{"compound": "V2Al5", "space_group": "P4/mbm", "method": "r2SCAN", "bulk modulus [GPa]": 104}
{"compound": "Np₂UTl₃S₆", "space_group": "C2/m, no. 12", "method": "r²SCAN+rVV10", "nearest neighbours (U–S) [Å]": 2.80, "nearest neighbours (Np–S) [Å]": 2.81, "nearest neighbours (Tl–S) [Å]": 3.23}
{"compound": "Gd2CCl", "space_group": "R-3m", "method": "r2SCAN", "states at the Fermi level per eV per atom of its element (Gd 5d)": 0.42, "states at the Fermi level per eV per atom of its element (Gd 4f)": 0.019, "states at the Fermi level per eV per atom of its element (C 2p)": 0.035, "states at the Fermi level per eV per atom of its element (Cl 3p)": 0.018}
{"compound": "Cr₂EuNaO₈", "space_group": "I4̄, no. 82", "method": "r2SCAN", "formation energy [eV per atom]": -2.2}
{"compound": "Zn₂Sr₂O₂TeS", "space_group": "P3m1, no. 156", "method": "r2SCAN", "electrons per atom (filled shells, Te 5p)": 5.2, "band centre from the valence band top (filled shells, Te 5p) [eV]": -2.50, "electrons per atom (filled shells, S 3p)": 5.3, "band centre from the valence band top (filled shells, S 3p) [eV]": -3.49}
{"compound": "Ga₂AuZr₂", "space_group": "C2/m, no. 12", "method": "r2SCAN", "interband ε2 (0.5 eV)": 51, "interband ε2 (0.75 eV)": 43, "interband ε2 (1 eV)": 35, "interband ε2 (1.25 eV)": 28, "interband ε2 (1.5 eV)": 23, "interband ε2 (2 eV)": 17}
{"compound": "PuK₂I₄Cl₂", "space_group": "C2/m, no. 12", "method": "r²SCAN+U", "electrons per atom (filled shells, K 3p)": 6.0, "band centre from the valence band top (filled shells, K 3p) [eV]": -13.15, "electrons per atom (filled shells, Pu 6d)": 2.4, "electrons per atom (filled shells, Pu 5f)": 5.0, "band centre from the valence band top (filled shells, Pu 5f) [eV]": -2.10, "electrons per atom (filled shells, I 5p)": 5.3}
{"compound": "Al₂Cu₂La", "space_group": "I4/mmm, no. 139", "method": "r2SCAN", "formation energy [eV per atom]": -0.4}
{"compound": "Bi₄Rh₃Ca₂", "space_group": "Fmmm, no. 69", "method": "r2SCAN", "resistivity times mean free path along worst axis [×10⁻¹⁶ Ω m²]": 78.9, "spin polarisation of current [%]": 38}
{"compound": "C₉H₁₂N₂O₂S", "space_group": "P2₁, no. 4", "method": "r²SCAN+rVV10", "formation energy [eV per atom]": -0.2}
{"compound": "InCu₃Ba₂Ge₄", "space_group": "P4̄m2, no. 115", "method": "r2SCAN", "colour CIELAB (L*)": 73, "colour CIELAB (a*)": 2, "colour CIELAB (b*)": -1, "colour CIELAB (C*)": 2}
{"compound": "Sr₃Al₂Se₆O₁₈", "space_group": "R3̄c, no. 167", "method": "r2SCAN", "nearest neighbours (Se–O) [Å]": 1.66, "nearest neighbours (Al–O) [Å]": 1.91, "nearest neighbours (Sr–O) [Å]": 2.57}
{"compound": "Pt₃RuCe₄", "space_group": "Pmm2, no. 25", "method": "r2SCAN", "electrons per atom (filled shells, Pt 5d)": 8.9, "band centre from the Fermi level (filled shells, Pt 5d) [eV]": -3.49}
{"compound": "Sn₃La₅Sr", "space_group": "P6₃/mcm, no. 193", "method": "r2SCAN", "remark": "metallic, and in good metals electrons carry most of the heat", "bulk over shear modulus": 1.83, "longitudinal sound speed [km/s]": 3.51, "transverse sound speed [km/s]": 1.97, "mean sound speed [km/s]": 2.19, "Debye temperature [K]": 204, "minimum lattice thermal conductivity [W/(m K)]": 0.40}
{"compound": "BaMnPF", "space_group": "P4/nmm", "method": "r2SCAN", "gap slope with pressure [meV/GPa]": -31.2, "calculated gap slope with log volume [eV]": 1.79, "calculated least direct gap slope with log volume [eV]": 1.61, "log moment slope with log volume": 0.37, "hydrostatic bulk modulus [GPa]": 57.3}
{"compound": "NiPb₂Rb₃F₉", "space_group": "P3̄m1, no. 164", "method": "r²SCAN+U", "electron mass (in the ab plane) [m_e]": 1.7, "electron mass (along c) [m_e]": 1.6}
{"compound": "PtRhNi₂", "space_group": "I4̄m2, no. 119", "method": "r2SCAN", "interband ε2 (0.5 eV)": 109, "interband ε2 (0.75 eV)": 81, "interband ε2 (1 eV)": 61, "interband ε2 (1.25 eV)": 56, "interband ε2 (1.5 eV)": 43, "interband ε2 (2 eV)": 29}
{"compound": "cubic antiperovskite Ba₃AsN", "method": "r²SCAN+rVV10", "distance to the next valence band [eV]": 0.00}
{"compound": "Mo₅W", "space_group": "C2/m, no. 12", "method": "r2SCAN", "states at the Fermi level [per eV per atom]": 0.51}
{"compound": "Ti4Mn3Ru", "space_group": "P4/mmm", "method": "r2SCAN", "mean Bader basin volume (Ti) [Å³]": 10.2, "mean Bader basin volume (Mn) [Å³]": 17.0, "mean Bader basin volume (Ru) [Å³]": 20.0}
{"compound": "CaCoAsO₄F", "space_group": "C2/c, no. 15", "method": "r²SCAN+U", "mean Bader charge (Ca) [e]": 1.67, "mean Bader charge (Co) [e]": 1.50, "mean Bader charge (As) [e]": 2.80, "mean Bader charge (O) [e]": -1.29, "mean Bader charge (F) [e]": -0.80}
{"compound": "Ga₄MnY", "space_group": "Pmma, no. 51", "method": "r2SCAN", "electrons per atom (filled shells, Ga 4p)": 2.1, "band centre from the Fermi level (filled shells, Ga 4p) [eV]": -3.54}
{"compound": "CrTiB₄", "space_group": "Immm, no. 71", "method": "r2SCAN", "shear modulus [GPa]": 226, "Young's modulus [GPa]": 517, "Poisson ratio": 0.15, "density [g/cm³]": 4.85, "hydrostatic bulk modulus [GPa]": 237, "universal anisotropy index": 0.28}
{"compound": "Sc6Al2C", "space_group": "Fm-3m", "method": "r2SCAN", "field gradient Vzz (Sc) [×10²¹ V/m²]": -5.33, "field gradient's asymmetry (Sc)": 0.00, "quadrupole coupling size (Sc) [MHz]": 28.3, "highest NQR line (Sc) [MHz]": 6.07, "field gradient Vzz (Al) [×10²¹ V/m²]": 0.00, "field gradient Vzz (C) [×10²¹ V/m²]": 0.00}